First-principles data

In-Ga-Zn oxide (amorphous, 5:1:3 metal atomic ratio), O atom (bonded to 3 In and 1 Zn; 3.10 Å from the defect) at an O vacancy holding one H (charge -1; as H on metal; the missing O was bonded to 2 In, 1 Ga and 1 Zn; nearest metals Ga at 1.8 Å, In at 2.1 Å, In at 2.2 Å, Zn at 2.2 Å and In at 3.5 Å) by LAK on r2SCAN geometries (remark: such values missed their lab check; a learned potential made the glass; it may ionize in a larger cell; metals trap two of the electrons, and in HSE06 such forms are almost never as stable as charge +1) → nuclear quadrupole coupling constant C_Q of ¹⁷O -1.69 MHz